[PBEsol] HfTaSi2 (Pmmm): volume per atom = 16.2 Å³/atom
[CHGNet 0.3.0 (machine-learned potential)] Pb₂TiMoO₆ (P4/mmm): volume per atom = 13.3 Å³/atom
[PBEsol] ordered CdSe₀.₅Te₀.₅ (P4̄m2): volume per atom = 31.1 Å³/atom
[PET-OMat-S (machine-learned potential)] Ni2ZnGe (Fm-3m): volume per atom = 12.3 Å³/atom
[r²SCAN] Mo₃AlC₂ MAX phase, (0001) plane strained biaxially by +1.2%: volume per atom = 12.6 Å³/atom
[optB88-vdW] AuCuSn2 (Imm2), -1.5% uniaxial strain along [010]: volume per atom = 22.0 Å³/atom
[PET-MAD-S 1.6 (machine-learned potential)] ordered YSc₀.₅In₀.₅N₂ (C2/m), (100) plane strained biaxially by +2%: volume per atom = 13.7 Å³/atom
[MACE-MPA-0 (machine-learned potential)] Na₂CdSe₂O₆ (R3̄m): volume per atom = 15.5 Å³/atom
[PET-OMAD-S (machine-learned potential)] MgCd₅Se₃Te₃ (P3m1), -0.5% [0001] uniaxial strain: volume per atom = 30.9 Å³/atom
[r²SCAN] TiWO₅ (Amm2), +3% [001] uniaxial strain: volume per atom = 13.1 Å³/atom
[r²SCAN+rVV10] LaGaBi₂O₆ (R3): volume per atom = 14.6 Å³/atom
[PBEsol] La₂ScAlO₆ (P4/mmm), 5 GPa: volume per atom = 11.6 Å³/atom
[PBE] HfTaSiGe (Pmn2₁): volume per atom = 17.4 Å³/atom
[PBEsol] HfSi₃O₈ (C2/m): volume per atom = 8.9 Å³/atom
[PET-MAD-S 1.6 (machine-learned potential)] NaReS4 (I41/amd): volume per atom = 27.7 Å³/atom
[PBE] TaSTe (F-43m): volume per atom = 25.0 Å³/atom